Computed values

[PBEsol] tetragonal Ru2MoNiAl4 [P4mm]: elastic stiffness constant C33 = 277.8 GPa, elastic stiffness constant C44 = 126.4 GPa, Hill-averaged Poisson ratio = 0.305, polycrystalline longitudinal elastic wave velocity vl = 6.559 km s⁻¹, speed of sound (shear waves, polycrystal) = 3.476 km s⁻¹, Debye temperature ΘD from the average sound velocity = 488.5 K
[PBEsol] hexagonal CoCN2 [P6_3/mmc]: elastic stiffness constant C33 = 594.1 GPa, elastic stiffness constant C44 = 58.62 GPa, Hill-averaged Poisson ratio = 0.331, polycrystalline longitudinal elastic wave velocity vl = 7.745 km s⁻¹, speed of sound (shear waves, polycrystal) = 3.891 km s⁻¹, Debye temperature ΘD from the average sound velocity = 635.4 K
[PBEsol] trigonal SrCd2Bi2 [P-3m1]: elastic stiffness constant C33 = 55.56 GPa, elastic stiffness constant C44 = 6.38 GPa, Hill-averaged Poisson ratio = 0.354, polycrystalline longitudinal elastic wave velocity vl = 2.644 km s⁻¹, speed of sound (shear waves, polycrystal) = 1.257 km s⁻¹, Debye temperature ΘD from the average sound velocity = 133.2 K
[HSE06] CrRu8 [I4/mmm]: elastic stiffness constant C33 = 512.5 GPa, elastic stiffness constant C44 = 236.4 GPa, Hill-averaged Poisson ratio = 0.278, polycrystalline longitudinal elastic wave velocity vl = 6.936 km s⁻¹, speed of sound (shear waves, polycrystal) = 3.845 km s⁻¹, Debye temperature ΘD from the average sound velocity = 541.1 K
[PBEsol] tetragonal Pt2AgCu3 [P4/mmm]: elastic stiffness constant C33 = 198.4 GPa, elastic stiffness constant C44 = 99.79 GPa, Hill-averaged Poisson ratio = 0.356, polycrystalline longitudinal elastic wave velocity vl = 4.372 km s⁻¹, speed of sound (shear waves, polycrystal) = 2.069 km s⁻¹, Debye temperature ΘD from the average sound velocity = 291.2 K
[BLYP] tetragonal CsAgCdSe2 [I-4m2]: elastic stiffness constant C33 = 27.50 GPa, elastic stiffness constant C44 = 5.53 GPa, Hill-averaged Poisson ratio = 0.311, polycrystalline longitudinal elastic wave velocity vl = 2.381 km s⁻¹, speed of sound (shear waves, polycrystal) = 1.246 km s⁻¹, Debye temperature ΘD from the average sound velocity = 129.4 K
[PBEsol] MgNi5Sn [P4/mmm]: elastic stiffness constant C33 = 220.9 GPa, elastic stiffness constant C44 = 73.98 GPa, Hill-averaged Poisson ratio = 0.364
[PBEsol] tetragonal Ba2FeZnN [P4/mmm] (remark: not the ground state; doubtful): elastic stiffness constant C33 = 250.3 GPa, elastic stiffness constant C44 = 21.59 GPa, Hill-averaged Poisson ratio = 0.288, polycrystalline longitudinal elastic wave velocity vl = 4.100 km s⁻¹, speed of sound (shear waves, polycrystal) = 2.236 km s⁻¹, Debye temperature ΘD from the average sound velocity = 262.2 K
[HSE06] tetragonal WRu4 [I4/m]: elastic stiffness constant C33 = 490.0 GPa, elastic stiffness constant C44 = 230.2 GPa, Hill-averaged Poisson ratio = 0.284, polycrystalline longitudinal elastic wave velocity vl = 6.393 km s⁻¹, speed of sound (shear waves, polycrystal) = 3.509 km s⁻¹, Debye temperature ΘD from the average sound velocity = 485.5 K
[PBEsol] hexagonal NbIrCo [P6_3/mmc]: elastic stiffness constant C33 = 536.0 GPa, elastic stiffness constant C44 = 107.1 GPa, Hill-averaged Poisson ratio = 0.309, polycrystalline longitudinal elastic wave velocity vl = 5.724 km s⁻¹, speed of sound (shear waves, polycrystal) = 3.008 km s⁻¹, Debye temperature ΘD from the average sound velocity = 419.2 K
[r²SCAN] tetragonal MgBeGe2P4 [I-4], on the lattice of MgBeSi2P4: elastic stiffness constant C33 = 143.3 GPa, elastic stiffness constant C44 = 63.74 GPa, Hill-averaged Poisson ratio = 0.289, polycrystalline longitudinal elastic wave velocity vl = 6.970 km s⁻¹, speed of sound (shear waves, polycrystal) = 3.796 km s⁻¹, Debye temperature ΘD from the average sound velocity = 474.7 K
[PBEsol] hexagonal Nb4Au3 [P6/mmm]: elastic stiffness constant C33 = 362.4 GPa, elastic stiffness constant C44 = 79.13 GPa, Hill-averaged Poisson ratio = 0.336, polycrystalline longitudinal elastic wave velocity vl = 4.788 km s⁻¹, speed of sound (shear waves, polycrystal) = 2.382 km s⁻¹, Debye temperature ΘD from the average sound velocity = 306.9 K
[r²SCAN] Al2SbBi [P-4m2], on the lattice of Ga2SbBi: elastic stiffness constant C33 = 80.35 GPa, elastic stiffness constant C44 = 37.88 GPa, Hill-averaged Poisson ratio = 0.266, polycrystalline longitudinal elastic wave velocity vl = 4.201 km s⁻¹, speed of sound (shear waves, polycrystal) = 2.372 km s⁻¹, Debye temperature ΘD from the average sound velocity = 251.7 K
[HSE06] Ta7Ru [I4/mmm]: elastic stiffness constant C33 = 313.2 GPa, elastic stiffness constant C44 = 62.30 GPa, Hill-averaged Poisson ratio = 0.359, polycrystalline longitudinal elastic wave velocity vl = 4.364 km s⁻¹, speed of sound (shear waves, polycrystal) = 2.045 km s⁻¹, Debye temperature ΘD from the average sound velocity = 264.9 K
[r²SCAN] rhombohedral LaGaB2O6 [R-3], on the lattice of YGaB2O6: elastic stiffness constant C33 = 209.5 GPa, elastic stiffness constant C44 = 57.67 GPa, Hill-averaged Poisson ratio = 0.375, polycrystalline longitudinal elastic wave velocity vl = 7.447 km s⁻¹, speed of sound (shear waves, polycrystal) = 3.329 km s⁻¹, Debye temperature ΘD from the average sound velocity = 516.5 K
[PBEsol] tetragonal Lu3ZnN [P4/mmm]: elastic stiffness constant C33 = 145.0 GPa, elastic stiffness constant C44 = 72.11 GPa, Hill-averaged Poisson ratio = 0.259, polycrystalline longitudinal elastic wave velocity vl = 3.917 km s⁻¹, speed of sound (shear waves, polycrystal) = 2.235 km s⁻¹, Debye temperature ΘD from the average sound velocity = 279.4 K
[PBEsol] tetragonal Ti4VN4 [I4/m]: elastic stiffness constant C33 = 541.6 GPa, elastic stiffness constant C44 = 141.2 GPa, Hill-averaged Poisson ratio = 0.236, polycrystalline longitudinal elastic wave velocity vl = 9.279 km s⁻¹, speed of sound (shear waves, polycrystal) = 5.457 km s⁻¹, Debye temperature ΘD from the average sound velocity = 836.4 K
[PBEsol] trigonal Mo2N [P-31m]: elastic stiffness constant C33 = 428.8 GPa, elastic stiffness constant C44 = 177.6 GPa, Hill-averaged Poisson ratio = 0.313, polycrystalline longitudinal elastic wave velocity vl = 7.295 km s⁻¹, speed of sound (shear waves, polycrystal) = 3.807 km s⁻¹, Debye temperature ΘD from the average sound velocity = 554.3 K
[r²SCAN] tetragonal ZrInAl2 [P4/mmm]: elastic stiffness constant C33 = 173.8 GPa, elastic stiffness constant C44 = 53.76 GPa, Hill-averaged Poisson ratio = 0.287, polycrystalline longitudinal elastic wave velocity vl = 5.375 km s⁻¹, speed of sound (shear waves, polycrystal) = 2.939 km s⁻¹, Debye temperature ΘD from the average sound velocity = 367.3 K
[HSE06] tetragonal LuLiSn2 [P4/nmm]: elastic stiffness constant C33 = 64.43 GPa, elastic stiffness constant C44 = 32.04 GPa, Hill-averaged Poisson ratio = 0.235, polycrystalline longitudinal elastic wave velocity vl = 3.570 km s⁻¹, speed of sound (shear waves, polycrystal) = 2.101 km s⁻¹, Debye temperature ΘD from the average sound velocity = 244.4 K
[PBEsol] tetragonal Co2WAl3 [P-4m2]: elastic stiffness constant C33 = 223.9 GPa, elastic stiffness constant C44 = 26.04 GPa, Hill-averaged Poisson ratio = 0.368, polycrystalline longitudinal elastic wave velocity vl = 5.462 km s⁻¹, speed of sound (shear waves, polycrystal) = 2.495 km s⁻¹, Debye temperature ΘD from the average sound velocity = 340.6 K
[PBEsol] trigonal Pt2Tl3 [P-3m1]: elastic stiffness constant C33 = 175.8 GPa, elastic stiffness constant C44 = 29.48 GPa, Hill-averaged Poisson ratio = 0.396, polycrystalline longitudinal elastic wave velocity vl = 2.888 km s⁻¹, speed of sound (shear waves, polycrystal) = 1.200 km s⁻¹, Debye temperature ΘD from the average sound velocity = 144.9 K
[r²SCAN] Ba5Se4Te [I4/m], on the lattice of Sr5Se4Te: elastic stiffness constant C33 = 172.0 GPa, elastic stiffness constant C44 = 10.86 GPa, Hill-averaged Poisson ratio = 0.335, polycrystalline longitudinal elastic wave velocity vl = 4.306 km s⁻¹, speed of sound (shear waves, polycrystal) = 2.147 km s⁻¹, Debye temperature ΘD from the average sound velocity = 225.1 K
[PBEsol] ZrCuSi [P63/mmc]: elastic stiffness constant C33 = 145.4 GPa, elastic stiffness constant C44 = 109.8 GPa, Hill-averaged Poisson ratio = 0.278, polycrystalline longitudinal elastic wave velocity vl = 6.223 km s⁻¹, speed of sound (shear waves, polycrystal) = 3.450 km s⁻¹, Debye temperature ΘD from the average sound velocity = 459.7 K
[r²SCAN+rVV10] Ga3N2As [R32]: elastic stiffness constant C33 = 19.07 GPa, elastic stiffness constant C44 = 0.77 GPa, Hill-averaged Poisson ratio = 0.318
[PBEsol] rhombohedral In6MoO12 [R-3]: elastic stiffness constant C33 = 273.2 GPa, elastic stiffness constant C44 = 73.86 GPa, Hill-averaged Poisson ratio = 0.329, polycrystalline longitudinal elastic wave velocity vl = 5.947 km s⁻¹, speed of sound (shear waves, polycrystal) = 3.000 km s⁻¹, Debye temperature ΘD from the average sound velocity = 433.9 K
[PBEsol] trigonal Sr3Mg2Ag2P4 [P-3m1]: elastic stiffness constant C33 = 89.27 GPa, elastic stiffness constant C44 = 40.44 GPa, Hill-averaged Poisson ratio = 0.226, polycrystalline longitudinal elastic wave velocity vl = 5.179 km s⁻¹, speed of sound (shear waves, polycrystal) = 3.082 km s⁻¹, Debye temperature ΘD from the average sound velocity = 358.8 K
[BLYP+D3(BJ)] K2NaP [P63/mmc]: elastic stiffness constant C33 = 44.52 GPa, elastic stiffness constant C44 = 12.40 GPa, Hill-averaged Poisson ratio = 0.226, polycrystalline longitudinal elastic wave velocity vl = 4.630 km s⁻¹, speed of sound (shear waves, polycrystal) = 2.756 km s⁻¹, Debye temperature ΘD from the average sound velocity = 299.4 K
[HSE06] hexagonal HfTiAsSb [P6_3mc]: elastic stiffness constant C33 = 173.8 GPa, elastic stiffness constant C44 = 96.68 GPa, Hill-averaged Poisson ratio = 0.254, polycrystalline longitudinal elastic wave velocity vl = 4.548 km s⁻¹, speed of sound (shear waves, polycrystal) = 2.612 km s⁻¹, Debye temperature ΘD from the average sound velocity = 313.0 K
[HSE06] Sr2ZrO2Se2 [I4/mmm]: elastic stiffness constant C33 = 89.52 GPa, elastic stiffness constant C44 = 32.40 GPa, Hill-averaged Poisson ratio = 0.225, polycrystalline longitudinal elastic wave velocity vl = 5.161 km s⁻¹, speed of sound (shear waves, polycrystal) = 3.073 km s⁻¹, Debye temperature ΘD from the average sound velocity = 370.0 K
[PBEsol] tetragonal Ti8NiZn3 [P4/mmm]: elastic stiffness constant C33 = 144.2 GPa, elastic stiffness constant C44 = 100.4 GPa, Hill-averaged Poisson ratio = 0.327, polycrystalline longitudinal elastic wave velocity vl = 5.852 km s⁻¹, speed of sound (shear waves, polycrystal) = 2.970 km s⁻¹, Debye temperature ΘD from the average sound velocity = 399.3 K
[r²SCAN] trigonal FrKNaSb [P-3m1]: elastic stiffness constant C33 = 10.72 GPa, elastic stiffness constant C44 = 7.87 GPa, Hill-averaged Poisson ratio = 0.227, polycrystalline longitudinal elastic wave velocity vl = 2.332 km s⁻¹, speed of sound (shear waves, polycrystal) = 1.386 km s⁻¹, Debye temperature ΘD from the average sound velocity = 129.8 K